Relaxed structures from a DFT study of the reaction SiH2Cl2* → SiHCl2* + H* on Ni-terminated δ-Ni2Si(100) (axes b < a < c) precovered with 2.9 CH2CHCH2 per nm²

They can include metastable forms and reference structures, such as a clean host or a free molecule. Learned potentials proposed many of the starting structures, and made any amorphous part.

A slab (C9H15Ni48Si24), relaxed in rev-vdW-DF2 with the first 32 atoms held:
96
Lattice="10.2355 0 0 -0.551 10.2207 0 0 0 22.5" pbc="T T F"
Ni 0.311 1.679 6
Ni 7.85 4.234 6
Ni 5.154 6.789 6
Ni 2.457 9.344 6
Ni 4.737 0.949 6.646
Ni 2.041 3.504 6.646
Ni 9.58 6.059 6.646
Ni 6.883 8.614 6.646
Si 9.008 0.055 6.872
Si 6.311 2.61 6.872
Si 3.615 5.165 6.872
Si 0.918 7.72 6.872
Si 2.542 1.332 7.232
Si -0.155 3.887 7.232
Si 7.384 6.443 7.232
Si 4.687 8.998 7.232
Ni 8.507 2.226 7.459
Ni 5.81 4.782 7.459
Ni 3.114 7.337 7.459
Ni 0.417 9.892 7.459
Ni 6.777 0.401 8.104
Ni 4.081 2.956 8.104
Ni 1.384 5.511 8.104
Ni 8.923 8.067 8.104
Ni 0.762 2.154 8.508
Ni 8.3 4.709 8.508
Ni 5.604 7.264 8.508
Ni 2.907 9.819 8.508
Ni 9.268 0.329 9.154
Ni 6.571 2.884 9.154
Ni 3.874 5.439 9.154
Ni 1.178 7.994 9.154
Si 4.983 1.227 9.338
Si 2.294 3.768 9.314
Si 9.826 6.325 9.324
Si 7.146 8.871 9.345
Si 8.748 2.477 9.744
Si 6.046 5.026 9.768
Si 3.365 7.596 9.774
Si 0.656 10.141 9.753
Ni 0.086 4.143 9.907
Ni 4.952 9.276 9.906
Ni 2.765 1.578 9.959
Ni 7.608 6.674 9.982
Ni 1.815 5.96 10.514
Ni 9.333 8.457 10.542
Ni 7.224 0.884 10.62
Ni 4.456 3.397 10.556
Ni 0.309 1.76 11.047
Ni 5.228 6.9 11.046
Ni 2.574 9.419 11.03
Ni 7.936 4.196 11.079
Ni 2.045 3.475 11.55
Ni 4.716 0.991 11.586
Ni 9.533 6.05 11.563
Ni 6.912 8.622 11.603
Si 9.003 0.027 12.031
Si 6.285 2.598 12.065
Ni 5.802 4.798 12.095
Si 3.564 5.154 12.143
Si 0.914 7.655 12.109
Ni 0.44 9.872 12.056
Si -0.147 3.881 12.228
Ni 3.131 7.354 12.236
Si 4.715 9.043 12.243
Si 2.533 1.324 12.365
Si 7.363 6.455 12.399
Ni 8.521 2.183 12.55
Ni 1.374 5.498 12.838
Ni 6.751 0.424 13.008
Ni 4.114 3.082 12.984
Ni 9.075 8.133 12.962
C 2.419 1.286 14.333
C 7.39 6.466 14.383
C 8.661 1.786 14.553
H 3.115 0.508 14.682
H 9.392 0.992 14.739
H 1.397 1.065 14.674
C 2.866 2.67 14.659
H 2.086 3.438 14.665
H 9.542 6.173 14.684
C 8.77 6.95 14.674
H 6.595 7.156 14.704
C 7.275 1.476 14.807
H 7.196 5.454 14.772
H 6.638 2.357 14.91
H 8.988 2.769 14.914
C 6.666 0.214 15.005
C 4.154 3.014 15.05
C 9.152 8.246 15.012
H -0.057 8.43 15.335
H 8.418 8.99 15.321
H 6.706 9.557 15.269
H 5.638 0.194 15.377
H 4.839 2.224 15.357
H 4.363 4.018 15.427
